| compound | system | theory | remark | result |
|---|---|---|---|---|
| near-interfacial V_O in an amorphous HfO₂/Al₂O₃ bilayer, both layers amorphous | 1.9 Å into the amorphous Al2O3 from interface 2, at a site bonded to 3 Al + 1 Hf | TASK | one site in one model; a nearby site is lower; a lower state of another sort isn't counted; not converged with the cell's size; a lower structure may be missing; the same calculation in HSE06 missed its lab check | thermodynamic charge-state transition energy (+2/0) measured from the valence band top of amorphous HfO₂ 3.46 eV |
| interstitial hydrogen near the interface between amorphous HfO₂ and the underlying amorphous SiO₂ | 0.8 Å into the amorphous SiO2 from interface 1, bonded to 1 O at charge +1, bonded to 1 Hf at charge -1 | hybrid DFT (HSE06) | one site in one model; a metastable level; the H stays a proton, with its electrons on the stack's own atoms; not converged with the cell's size; this method missed its lab check | thermodynamic charge-state transition energy (+1/0) measured from the valence band top of amorphous HfO₂ 4.91 eV; trap depth below the conduction band of amorphous HfO₂, +1/0 transition 0.65 eV; thermodynamic charge-state transition energy (+1/0) measured from the valence band top of amorphous SiO₂ 5.73 eV; trap depth below the conduction band of amorphous SiO₂, +1/0 transition 1.74 eV |